Calculated properties

## InGaZnO4 (amorphous, low density, 5.24 g/cm³), Zn atom (bonded to 4 O; 3.10 Å from the defect) at interstitial H (charge -1; as H on metal; nearest metals Ga at 1.6 Å, Zn at 3.1 Å, Zn at 3.2 Å, Ga at 3.2 Å and Zn at 3.3 Å)
HSE06 on r²SCAN geometries results
remark: such values missed their lab check; a learned potential made the glass; usually not the lowest form at this charge; the sign means little, as η is near 1
QCC C_Q for Zn-67: 19.0 MHz